Simulation summary

initially clean Al(110) surface with Cl at a coverage of 13.3 × 10¹⁴ cm⁻², recoil ejection of AlCl from the surface, kick along the outward normal to the group fragment of 1 Al and 1 Cl as a whole with ligands that it shared with its neighbours, which has 6 Al-Al and 1 Cl-Al bonds to the surface and whose Al lies 5.69 Å below the highest atom, 0.90 nm² cell at 0 K by r²SCAN molecular dynamics (remark: not checked against measurements; may be off, as the trajectory didn't conserve energy well) => estimated residual outward kinetic energy of Al4Cl10 after escape, for a recoil energy of 6.039 eV 0.06 eV